PdSbSr (space group Pnma, No. 62) was studied in r²SCAN, where its density equals 6.99 g/cm3, its energy above the lowest-energy combination of other phases equals 28 meV atom⁻¹ and its DOS at E_F equals 0.54 per eV per atom. Ag4Se2Te (space group P1, No. 1) was studied in r²SCAN, where its density equals 7.25 g/cm3, its energy above the lowest-energy combination of other phases equals 38 meV atom⁻¹ and its crystal binding energy relative to isolated atoms equals 2.76 eV per atom. Cu3Sn (space group P63/mmc) was studied in r²SCAN, where its density equals 9.15 g/cm3, its energy above the lowest-energy combination of other phases equals 26 meV atom⁻¹, its crystal binding energy relative to isolated atoms equals 3.71 eV per atom and its DOS at E_F equals 0.24 per eV per atom. When Cu3Sn (phase not stated) is measured, the density is 8.9 g/cm³ (298 K). AlSbTeZn (space group R3m, No. 160) was studied in r2SCAN+rVV10, where its density equals 4.94 g/cm3 and its crystal binding energy relative to isolated atoms equals 3.06 eV per atom. Within GGA-PBEsol, SZr2 (space group Pnnm, No. 58) is found to have a density of 6.59 g/cm3, an energy above the lowest-energy combination of other phases of -28 meV atom⁻¹ and a DOS at E_F of 0.62 per eV per atom. Within r2SCAN+rVV10, AgSbTe (space group Pnma, No. 62) is found to have a density of 6.06 g/cm3, an energy above the lowest-energy combination of other phases of 64 meV atom⁻¹ and a crystal binding energy relative to isolated atoms of 2.84 eV per atom. Within r²SCAN, Cr3KS5 (space group C2/m, No. 12) is found to have a density of 3.42 g/cm3, an energy above the lowest-energy combination of other phases of -2 meV atom⁻¹ and a crystal binding energy relative to isolated atoms of 4.08 eV per atom. Within r²SCAN, K2AsS3 (space group C2/m) is found to have a density of 2.23 g/cm3, an energy above the lowest-energy combination of other phases of 23 meV atom⁻¹ and a crystal binding energy relative to isolated atoms of 3.18 eV per atom. Within r2SCAN+U, AgAs2MnO7 (space group P2_1/c, No. 14) is found to have a density of 4.93 g/cm3 and an energy above the lowest-energy combination of other phases of 11 meV atom⁻¹. Within r²SCAN, SSb2Sc3 (space group P-3m1, No. 164) is found to have a density of 5.01 g/cm3, an energy above the lowest-energy combination of other phases of 62 meV atom⁻¹ and a DOS at E_F of 0.32 per eV per atom. AuRb3Sn4 (space group Pmmn, No. 59) was studied in r²SCAN, where its density equals 4.84 g/cm3, its energy above the lowest-energy combination of other phases equals -46 meV atom⁻¹ and its crystal binding energy relative to isolated atoms equals 2.71 eV per atom. Ga4Ge3O12 (space group P-1, No. 2) was studied in r2SCAN+rVV10, where its density equals 6.36 g/cm3, its energy above the lowest-energy combination of other phases equals 126 meV atom⁻¹ and its crystal binding energy relative to isolated atoms equals 4.98 eV per atom. Within r²SCAN, AlCo6La12 (space group Im-3, No. 204) is found to have a density of 6.49 g/cm3, an energy above the lowest-energy combination of other phases of 71 meV atom⁻¹, a crystal binding energy relative to isolated atoms of 4.20 eV per atom and a DOS at E_F of 0.82 per eV per atom. Cu3Cr3Te8 (space group R-3m) was studied in r²SCAN, where its density equals 6.52 g/cm3, its energy above the lowest-energy combination of other phases equals 34 meV atom⁻¹, its crystal binding energy relative to isolated atoms equals 3.16 eV per atom and its DOS at E_F equals 0.43 per eV per atom. Within r2SCAN+rVV10, Ag4F5Na (space group I4/m, No. 87) is found to have a density of 6.83 g/cm3, an energy above the lowest-energy combination of other phases of 8 meV atom⁻¹ and a crystal binding energy relative to isolated atoms of 3.35 eV per atom. AlBi2Ti4 (space group I4/mcm, No. 140) was studied in r²SCAN, where its density equals 7.40 g/cm3, its energy above the lowest-energy combination of other phases equals -15 meV atom⁻¹, its crystal binding energy relative to isolated atoms equals 4.17 eV per atom and its DOS at E_F equals 0.52 per eV per atom. CN2Na2 (space group C2/m, No. 12) was studied in r²SCAN, where its density equals 2.25 g/cm3, its energy above the lowest-energy combination of other phases equals -163 meV atom⁻¹ and its crystal binding energy relative to isolated atoms equals 4.46 eV per atom. Within r2SCAN+U, Cr2O7Sc2 (space group C2/m, No. 12) is found to have a density of 3.69 g/cm3 and an energy above the lowest-energy combination of other phases of 71 meV atom⁻¹. Within r²SCAN, BiSc6Te4 (space group Cmcm, No. 63) is found to have a density of 5.72 g/cm3, an energy above the lowest-energy combination of other phases of 93 meV atom⁻¹, a crystal binding energy relative to isolated atoms of 4.28 eV per atom and a DOS at E_F of 0.51 per eV per atom. AuLaSb2 (space group P4/nmm, No. 129) was studied in r2SCAN+rVV10, where its density equals 9.23 g/cm3, its energy above the lowest-energy combination of other phases equals 30 meV atom⁻¹, its crystal binding energy relative to isolated atoms equals 4.28 eV per atom and its DOS at E_F equals 0.24 per eV per atom. Within r2SCAN+rVV10, anti-Ruddlesden-Popper Ba4Bi2O is found to have a density of 6.33 g/cm3, an energy above the lowest-energy combination of other phases of -56 meV atom⁻¹ and a crystal binding energy relative to isolated atoms of 4.13 eV per atom. Within r²SCAN, post-titanite CaGe2O5 is found to have a density of 5.08 g/cm3, an energy above the lowest-energy combination of other phases of -12 meV atom⁻¹ and a crystal binding energy relative to isolated atoms of 5.29 eV per atom. In experiments on CaGe2O5 (phase not stated), the density is 4.86 g/cm³. GaNi2Pt (space group P4/mmm, No. 123) was studied in r²SCAN, where its density equals 12.70 g/cm3, its energy above the lowest-energy combination of other phases equals -16 meV atom⁻¹, its crystal binding energy relative to isolated atoms equals 4.85 eV per atom and its DOS at E_F equals 0.46 per eV per atom. ordered Sr0.5Ca0.5P (space group P-62m, No. 189) was studied in r²SCAN, where its density equals 3.00 g/cm3, its energy above the lowest-energy combination of other phases equals -4 meV atom⁻¹ and its crystal binding energy relative to isolated atoms equals 3.93 eV per atom. Within r2SCAN+rVV10, GaLiSe4Sn (space group I-4, No. 82) is found to have a density of 4.68 g/cm3, an energy above the lowest-energy combination of other phases of 24 meV atom⁻¹ and a crystal binding energy relative to isolated atoms of 3.46 eV per atom. orthorhombic FeSi2 was studied in r²SCAN, where its density equals 5.08 g/cm3, its energy above the lowest-energy combination of other phases equals -98 meV atom⁻¹ and its crystal binding energy relative to isolated atoms equals 4.95 eV per atom. Experiment gives it a density of 4.74 g/cm³. Mg2NiSc2 (space group I4/mmm, No. 139) was studied in r²SCAN, where its density equals 3.27 g/cm3, its energy above the lowest-energy combination of other phases equals -2 meV atom⁻¹, its crystal binding energy relative to isolated atoms equals 3.44 eV per atom and its DOS at E_F equals 0.45 per eV per atom. Ca2CoGe4Ru3 (space group P-4m2, No. 115) was studied in r²SCAN, where its density equals 6.92 g/cm3, its energy above the lowest-energy combination of other phases equals 15 meV atom⁻¹, its crystal binding energy relative to isolated atoms equals 4.83 eV per atom and its DOS at E_F equals 0.57 per eV per atom. In8Mg (space group I4/mmm, No. 139) was studied in r²SCAN, where its density equals 6.86 g/cm3, its crystal binding energy relative to isolated atoms equals 2.35 eV per atom and its DOS at E_F equals 0.34 per eV per atom. Within r²SCAN, Fe14CoAl (space group Cmmm) is found to have a density of 7.65 g/cm3, an energy above the lowest-energy combination of other phases of 11 meV atom⁻¹, a crystal binding energy relative to isolated atoms of 4.68 eV per atom and a DOS at E_F of 0.48 per eV per atom. Within r²SCAN, LuGe (space group Cmcm) is found to have a density of 9.76 g/cm3, an energy above the lowest-energy combination of other phases of -24 meV atom⁻¹, a crystal binding energy relative to isolated atoms of 4.96 eV per atom and a DOS at E_F of 0.39 per eV per atom. Within r²SCAN, Rh3Sn (space group P6_3/mmc, No. 194) is found to have a density of 11.74 g/cm3, an energy above the lowest-energy combination of other phases of 21 meV atom⁻¹, a crystal binding energy relative to isolated atoms of 5.16 eV per atom and a DOS at E_F of 0.79 per eV per atom.